{"compound": "La6Te3SeS2", "space_group": "#12", "method": "r²SCAN+rVV10", "remark": "metallic, and in good metals electrons carry most of the heat", "bulk-to-shear modulus ratio": 2.04, "longitudinal speed of sound [km s⁻¹]": 4.26, "transverse elastic wave velocity v_t [km s⁻¹]": 2.32, "average sound velocity [km s⁻¹]": 2.59, "Debye characteristic temperature [K]": 248, "amorphous limit of the lattice thermal conductivity [W/mK]": 0.51}
{"compound": "Sc3ZrGe2C2", "space_group": "#156", "method": "r²SCAN", "remark": "metallic, and in good metals electrons carry most of the heat", "bulk-to-shear modulus ratio": 1.45, "longitudinal speed of sound [km s⁻¹]": 6.83, "transverse elastic wave velocity v_t [km s⁻¹]": 4.09, "average sound velocity [km s⁻¹]": 4.53, "Debye characteristic temperature [K]": 529, "amorphous limit of the lattice thermal conductivity [W/mK]": 1.3}
{"compound": "K2LiPaO4", "space_group": "#10", "method": "r²SCAN", "zz component of the Li electric-field-gradient tensor in its principal axis system [×10²¹ V/m²]": -0.184, "Li-site field-gradient asymmetry parameter": 0.21, "absolute value of the nuclear quadrupole coupling constant of lithium [MHz]": 0.178, "Li NQR frequency ν_NQR (highest line) [MHz]": 0.090, "zz component of the Pa electric-field-gradient tensor in its principal axis system [×10²¹ V/m²]": 54.1, "Pa-site field-gradient asymmetry parameter": 0.46}
{"compound": "C13H9ClO2", "space_group": "#2", "method": "r²SCAN+rVV10 shifted to the HSE06 gap", "direct absorption onset at α = 1 μm⁻¹ [eV]": 4.44, "calculated energy difference ΔE (absorption onset minus band gap) [eV]": 0.05, "direct absorption onset at α = 10 μm⁻¹ [eV]": 4.52, "linear absorption coefficient (direct transitions, 589 nm) [per μm]": 0.00, "ideal solar cell efficiency for a 0.5 μm thick absorber with direct absorption only [%]": 0.0}
{"compound": "La2MgPd2", "space_group": "#127", "method": "r²SCAN", "5d orbital population per La atom (occupied states)": 2.3, "E_F-referenced center of mass of the occupied La 5d partial DOS [eV]": -2.04, "4f orbital population per La atom (occupied states)": 0.2, "E_F-referenced center of mass of the occupied La 4f partial DOS [eV]": -2.10, "4d orbital population per Pd atom (occupied states)": 9.3, "E_F-referenced center of mass of the occupied Pd 4d partial DOS [eV]": -3.34}
{"compound": "YHf4Rh5", "space_group": "#123", "method": "r²SCAN", "shear elastic modulus [GPa]": 36.0, "Young's modulus [GPa]": 100, "ν": 0.39, "crystal density [g/cm^3]": 12.2, "K [GPa]": 158, "universal anisotropy": 3.1}
{"compound": "KMnBr2F", "space_group": "#123", "method": "HSE06", "calculated E_g (direct) [eV]": 5.15}
{"compound": "Ba3Au4Sb2", "space_group": "#12", "method": "r²SCAN+rVV10", "elastic stiffness constant C46 [GPa]": -0.1}